Within r²SCAN+SOC, CaAu2 (space group Imma) (remark: not checked against measurements) is found to have an aa component of the squared intraband plasma frequency, (ħω_p,aa)² of 33.5 eV², a ħ²ω_p² (Drude, E ∥ b) of 19.8 eV² and a square of the intraband plasma energy along the c axis of 27.0 eV².
Within r²SCAN, monoclinic CoGe (space group C2/m) (remark: not checked against measurements) is found to have a squared Drude plasma energy, xx, along a of 5.99 eV², a ħ²ω_p,yy² (along b) of 42.9 eV² and a zz component of the squared Drude plasma energy of 10.1 eV².